When rhombohedral HfSH₂ [R3m, no. 160] is calculated with HSE06, the theoretical band gap is 1.03 eV.
When monoclinic Ga₂SbTeSe₃ [Cm, no. 8] is calculated with HSE06, the theoretical band gap is 0.00 eV.
When TiIrMgAl [F-43m] is calculated with PBEsol, the theoretical band gap is 0.90 eV.
We ran PBEsol on B8 magnesium telluride ((11-20) plane strained biaxially by -3%) and found that its theoretical band gap is 0.70 eV. Measurements on unstrained MgTe (phase not stated) find a band gap of 3.49 eV.